First-principles data

Crystal	Space group	Case	Functional	Remark	Result
Al2Cu	I4/mcm, #140	aluminum-site cobalt (CoAl)	RPBE + defect scattering theory	not checked against measurements; it's magnetic in only some functionals	direction-averaged residual resistivity per atomic percent in the dilute limit 10.1 μΩ cm per at.%
Nb	Im-3m, #229	platinum substitutional (PtNb)	RPBE + defect scattering theory	-	residual resistivity per atomic percent in the dilute limit 2.45 μΩ cm per at.%